When boron at the beryllium position in wurtzite beryllium oxide (overall spin moment 0 μB when the defect charge is -3, 1 μB when it is -4, metastable arrangement when it is -4) is calculated with HISS (remark: the same atoms are lower as another defect; an unsure charge correction; one vibration describes it poorly; such barriers missed their lab check, and real ones can be far lower), the classical capture barrier from the configuration-coordinate curves (electron capture at charge -3) is 0.22 eV and the Marcus capture barrier (electron capture at charge -3) is 0.18 eV.
When the reaction OH(surface) + 1/2 Cl2(g) → Cl(surface) + 1/2 O2(g) + 1/2 H2(g) on GaN(10-10), with one OH on each top Ga and one H on each top N, after replacing 1.0 OH per nm² by Cl (0.99 nm² cell) is calculated with rev-vdW-DF2//r2SCAN+rVV10 (remark: not checked against measurements), the mean reaction energy (from zero up to this coverage) is 1.03 eV.
We ran r²SCAN on an O atom (neighbours In at 2.11 Å (which has 5 O), In at 2.18 Å (5 O), In at 2.27 Å (6 O), In at 2.27 Å (6 O); 2.71 Å from the defect) at an O vacancy (charge 0; the missing O was bonded to 4 In; nearest metals In at 2.0 Å, In at 2.1 Å, In at 2.3 Å, In at 2.8 Å and In at 3.4 Å) in amorphous In2O3 (remark: such values missed their lab check; a learned potential made the glass; the structure isn't a minimum in HSE06; it may ionize in a larger cell; the sign means little, as η is near 1) and found that its quadrupole coupling C_Q of ¹⁷O is -1.74 MHz and its field-gradient asymmetry η is 0.99.
We ran r²SCAN on Te on As's site next to a vacancy of Ga in zinc-blende GaAs (space group F-43m) (charge -2) and found that its Bader charge of As (mean over 3 atoms 2.8 Å from the defect's centre) is -0.53 e, its Bader charge of Ga (mean over 3 atoms 3.2 Å from the defect's centre) is 0.64 e, its Bader charge of Ga (mean over 6 atoms 4.1 Å from the defect's centre) is 0.63 e, its Bader charge of Ga (one atom 4.8 Å from the defect's centre) is 0.64 e and its Bader charge of Ga (mean over 2 atoms 4.9 Å from the defect's centre) is 0.64 e.
We ran harmonic transition-state theory on r2SCAN+rVV10//rev-vdW-DF2 on NH* + O* → OH* + N* on HfN (100), mixed Hf–N terminated surface (remark: the same calculation in rev-vdW-DF2 missed its lab check on barriers) and found that its log10 of the forward rate constant in s⁻¹ (200 °C, per site at unit coverages) is 2.6, its log10 of the forward rate constant in s⁻¹ (300 °C, per site at unit coverages) is 4.2, its log10 of the forward rate constant in s⁻¹ (400 °C, per site at unit coverages) is 5.3 and its log10 of the backward rate constant in s⁻¹ (300 °C, per site at unit coverages) is 11.0.
We ran transition-state theory on HSE06-D3(BJ)//r2SCAN+rVV10 on the reaction O-H* + AlMe3 → O-AlMe2* + CH4 (first ligand exchange) on β-Si3N4(0001) functionalized with 6.0 OH and 6.0 NH per square nanometer (simulation cell of area 1.50 nm²) (remark: r2SCAN+rVV10 missed its lab check on barriers) and found that its log10 of the rate of crossing the barrier in s⁻¹ (from the gas at 1 Torr, per free site, 300 °C) is 4.7, its log10 of the rate of crossing the barrier in s⁻¹ (from the gas at 1 Torr, per free site, 400 °C) is 4.0, its log10 of the rate constant of crossing the barrier in s⁻¹ (from the adsorbed state, 100 °C) is 4.7, its log10 of the rate constant of crossing the barrier in s⁻¹ (from the adsorbed state, 200 °C) is 6.4, its log10 of the rate constant of crossing the barrier in s⁻¹ (from the adsorbed state, 300 °C) is 7.5 and its log10 of the rate constant of crossing the barrier in s⁻¹ (from the adsorbed state, 400 °C) is 8.3.
When the aqueous equilibrium [Ce(H2O)9]⁴⁺ + C10H12N2O8⁴⁻ ⇌ [Ce(C10H12N2O8)(H2O)2] + 7 H2O (ligand, in any protonation state: ethylenediaminetetraacetate) is calculated with ωB97M-V/SMD//B3LYP-D4 with 12 explicit outer waters (remark: this method missed its lab check; the method's mean absolute error on like measurements is 2.5 log units), the log10 of the binding constant at 25 °C is 46.0 and the standard Gibbs energy of reaction at 25 °C is -262.6 kJ/mol.
We ran r2SCAN+rVV10 on the band of the bend of SiH bonded to Cl and two Ge (mixed with the wag of SiH2 bonded to two Ge; the lower in wavenumber of 2 such; one mode per cell) at the reacting site before the step Cl* + H* → HCl(g) (with both atoms from the first of two neighbouring top atoms that aren't dimerised (SiH-Cl and SiH-H); each site atom also has an outer H) on Ge(001)-(2×1) with its outermost layer of Si, otherwise H-terminated (simulation cell of 2.6 nm²) (remark: not checked against measurements) and found that its infrared intensity (per cell, field normal to the surface) is 0.0 km/mol.
We ran ωB97X-D3(BJ) on the gas-phase abstraction Rh(MeCp)(chd) + F → Rh(cyclo[CH2CHCHCHCHCH])(MeCp) + HF (chd: 1,3-cyclohexadiene) and found that its activation entropy at 298 K and 1 bar (from separated reactants, doublet path) is -124.1 J/(mol K) and its zero-point contribution to the activation enthalpy (from separated reactants, doublet path) is -13.9 kJ/mol.
When Ga on As's site near the interface of Al2O3 on cation-terminated In0.5Ga0.5As(001) (7.9 Å into the In0.5Ga0.5As from interface 2, the lower cation-terminated (001) face of In0.5Ga0.5As against Al2O3, at a site bonded to 2 Ga + 2 In) is calculated with HSE06 (remark: one site in one model), the net spin moment (charge state -1) is 1 μB, the length of the Ga atom's shortest bond, to Ga (charge state -1) is 2.410 Å, the intrinsic atomic orbital (IAO) charge of the Ga atom (charge state -1) is -0.33 e and the largest Hirshfeld spin of one atom, on Ga (charge state -1) is 0.23 μB.
When interstitial palladium in ordered In0.75Al0.25As (space group P-43m) (alloy with ordered site occupancies) is calculated with HSE06, the distance from the Pd atom to its nearest neighbour, As (charge +1) is 2.46 Å and the distance from the Pd atom to its nearest neighbour, Al (charge 0) is 2.50 Å.
We ran HSE06 on rhodium at the hafnium position in monoclinic hafnium oxide (charge +2, spin 3/2, about C1 symmetry, nucleus: O with 3 Hf at 2.16 to 2.21 Å, 2.85 Å from the atom with the most spin) (remark: a lower, rearranged state exists) and found that its principal ¹⁷O hyperfine value (smallest in size) is 23.2 MHz, its principal ¹⁷O hyperfine value (middle in size) is 24.1 MHz, its principal ¹⁷O hyperfine value (largest in size) is -96.4 MHz and its core-polarization part of the isotropic ¹⁷O hyperfine coupling is 34.3 MHz.